{"compound": "In2B4PSb5", "space_group": "P3m1", "system": "+1.5% biaxial strain in the (0001) plane", "method": "HLE17", "mean density of states in a window of roughly ±0.4 eV centred on E_F [states/eV per atom]": 0.342}
{"compound": "Ag2Bi2ZrO4Se2", "space_group": "I4/mmm", "method": "hybrid DFT (HSE06)", "remark": "doubtful", "absorption index k at 589 nm": 0.188}
{"compound": "As4SO7", "space_group": "P-1", "system": "at 6 GPa", "method": "r2SCAN+D3(BJ)", "remark": "doubtful", "directionally averaged hole effective mass (harmonic mean) [m0]": 1.162}
{"compound": "Kr", "space_group": "Fm-3m", "observed": "Kr (solid, Fm-3m): band gap = 11.7 eV (from Wannier series limit, n=2 and 3 lines, optical exciton series)", "method": "SCAN0", "calculated bandgap [eV]": 9.8}
{"compound": "monoclinic Mo2TaNbAs6", "space_group": "Cm", "system": "at 3 GPa", "method": "DFT (PBEsol)", "atomic volume [Å3/atom]": 17}
{"compound": "La2TbAg", "space_group": "I4/mmm", "method": "MACE-MPA-0 (machine-learned potential)", "lowest Γ-point phonon frequency excluding acoustic modes (imaginary reported as negative) [1/cm]": 44.40}
{"compound": "monoclinic C2H6N4Se2", "space_group": "P21/c", "method": "rVV10", "conduction-band effective mass [m0]": 3.31}
{"compound": "tetragonal MnPt7Si2", "space_group": "I4/mmm", "system": "-1% uniaxial strain along [001]", "method": "PET-OMat-S (machine-learned potential)", "E(ε) − E(0) [meV/atom]": 0.888, "uniaxial stress (tension positive) [GPa]": -1.845}
{"compound": "TiRuAl", "space_group": "Amm2", "system": "-3% uniaxial strain along [001]", "method": "DFT (r2SCAN)", "largest Ti–ligand distance in the first coordination shell [angstrom]": 3.154, "mean ε_trans [%]": 0.992}
{"compound": "Mg2IrZnO6", "space_group": "R3", "method": "DFT (PBEsol)", "atomic volume [Å3/atom]": 10}
{"compound": "monoclinic CuPbS3", "space_group": "P21/m", "system": "on the lattice of CuGeS3", "method": "vdW-DF-C09", "remark": "doubtful: a control may not isolate what it is meant to, or may not be quite as described", "mean density of states in a window of roughly ±0.2 eV centred on E_F [states/eV per atom]": 0.333}
{"compound": "WMoO6", "system": "two-dimensional structure, +2% biaxial strain in its plane", "method": "DFT (LDA)", "calculated smallest valence-to-conduction band gap at the same k-point [eV]": 2.516}
{"compound": "NaCa2GaO4", "space_group": "I-42m", "method": "hybrid DFT (HSE06)", "calculated smallest valence-to-conduction band gap at the same k-point [eV]": 4.844}
{"compound": "hexagonal Mo4AlGeC2", "space_group": "P-6m2", "method": "DFT (PBEsol)", "atomic volume [Å3/atom]": 13}
{"compound": "monoclinic MgLaPd", "space_group": "C2/m", "system": "at 2 GPa", "method": "AM05", "mean density of states in a window of roughly ±0.2 eV centred on E_F [states/eV per atom]": 0.829}
{"compound": "tetragonal PdAu4Ag3", "space_group": "I4/mmm", "system": "+2.4% biaxial strain in the (001) plane", "method": "DFT (r2SCAN)", "atomic volume [Å3/atom]": 17}